Calculated properties

| Compound | Symmetry | Method | Remark | Result |
|---|---|---|---|---|
| monoclinic BiO4Sc | P2/c | HSE06 hybrid DFT | - | computed min. direct gap 2.61 eV; computed band gap including spin-orbit coupling 2.63 eV; computed minimum direct band gap with spin-orbit coupling 2.66 eV |
| tetragonal Br3IRb2 | P4_2/nmc | HSE06 hybrid DFT | - | computed min. direct gap 2.22 eV; computed band gap including spin-orbit coupling 2.17 eV; computed minimum direct band gap with spin-orbit coupling 2.20 eV |
| Y4MgSe7 | Cm | HSE06 hybrid DFT | - | computed min. direct gap 1.88 eV; computed band gap including spin-orbit coupling 1.32 eV |
| orthorhombic Br2CdI2K2 | Ama2 | HSE06 hybrid DFT | - | computed min. direct gap 4.27 eV; computed band gap including spin-orbit coupling 3.99 eV; computed minimum direct band gap with spin-orbit coupling 3.99 eV |
| Cs2Cu2P6O18·8H2O | P-1 | r2SCAN meta-GGA | - | computed min. direct gap 1.64 eV |
| triclinic C13H10Cl2O3S | P-1 | r2SCAN+rVV10 | - | computed min. direct gap 3.92 eV |
| rhombohedral Ba4ClFN2 | R-3m | r2SCAN+rVV10 | - | computed min. direct gap 1.14 eV |
| monoclinic Li2Na2O4Pd | C2/m | HSE06 hybrid DFT | - | computed min. direct gap 2.76 eV; computed band gap including spin-orbit coupling 2.61 eV |
| orthorhombic GaO (gallium monoxide) | Immm | GW (G₀W₀@r2SCAN) | - | computed min. direct gap 3.70 eV; Z_VBM 0.79; QP weight at the CBM 0.82; computed band gap including spin-orbit coupling 3.70 eV; computed minimum direct band gap with spin-orbit coupling 3.70 eV |
| orthorhombic MgO6Pd2Pt | Cmmm | HSE06 hybrid DFT | - | computed min. direct gap 0.48 eV; computed band gap including spin-orbit coupling 0.29 eV; computed minimum direct band gap with spin-orbit coupling 0.29 eV |
| monoclinic K3NaNp2S6 | C2/m | HSE06 hybrid DFT | - | computed min. direct gap 2.60 eV |
| orthorhombic Cl3Cs2Li | Cmcm | HSE06 hybrid DFT | - | computed min. direct gap 6.63 eV; computed band gap including spin-orbit coupling 6.59 eV |
| orthorhombic CrS4Tm2 | Pca2_1 | HSE06 hybrid DFT | 4f levels left out | computed min. direct gap 1.15 eV |
| monoclinic AgMn3O8 | C2/m | HSE06 hybrid DFT | - | computed min. direct gap 1.14 eV |
| BaZr(BO3)2 | R-3c | HSE06 hybrid DFT | - | computed min. direct gap 6.04 eV; computed band gap including spin-orbit coupling 6.04 eV |
| monoclinic OsSbTe | P2_1/c | r2SCAN meta-GGA | - | computed min. direct gap 1.29 eV; computed band gap including spin-orbit coupling 0.92 eV |
| stannite-type copper magnesium tin selenide | - | HSE06 hybrid DFT | - | computed min. direct gap 0.96 eV; computed band gap including spin-orbit coupling 0.88 eV; computed minimum direct band gap with spin-orbit coupling 0.88 eV |
| cubic KBiF6 (potassium hexafluorobismuthate) | Ia-3 | HSE06 hybrid DFT | - | computed min. direct gap 5.48 eV; computed band gap including spin-orbit coupling 5.44 eV; computed minimum direct band gap with spin-orbit coupling 5.51 eV |
| triclinic F6PuTi | P-1 | HSE06 hybrid DFT | - | computed min. direct gap 3.10 eV |
| orthorhombic H2SSi | Pmmn | HSE06 hybrid DFT | - | computed min. direct gap 4.72 eV; computed band gap including spin-orbit coupling 4.34 eV |
| triclinic CaO12Ti4Y3 | P1 | HSE06 hybrid DFT | - | computed min. direct gap 1.72 eV |
| orthorhombic silver tantalate | - | r2SCAN meta-GGA | - | computed min. direct gap 2.16 eV; computed band gap including spin-orbit coupling 2.08 eV |
| CsK3Se2 | Pmc21 | r2SCAN+rVV10 | - | computed min. direct gap 2.58 eV |
| trigonal FeMoO6Pa | P-31c | HSE06 hybrid DFT | - | computed min. direct gap 0.80 eV |